First-principles data

## the gas-phase oxidative addition MoI4 + H2 → MoH2I4
PBE0-D3(BJ)//ωB97X-D3(BJ) results
remark: the same calculation in ωB97M-V missed its lab check on activation energies; the saddle lies below the product
activation enthalpy at 298 K (from separated reactants, singlet path): 97.6 kJ/mol

## adsorbate-free hexagonal La2O3(0001), band of the rock of CH3 bonded to N (the 2nd highest in wavenumber of 4 such; 2 modes per cell) at the reacting site after the step SiMe3(NMe2) → SiMe3* + NMe2*, computational cell 1.2 nm² in area
r²SCAN+rVV10 results
remark: such values missed their lab check in r2SCAN+rVV10; the product may have lower forms
harmonic wavenumber of the band's lowest mode: 1121 cm-1
harmonic wavenumber of the band's highest mode: 1135 cm-1